Simulation summary

With HISS, we obtain for a substitutional cadmium impurity at the indium site in LaPtPdIn (space group R3m, No. 160) (1-in-8 replacement) a density of states within about 0.4 eV of the Fermi level of 0.400 states/eV per atom.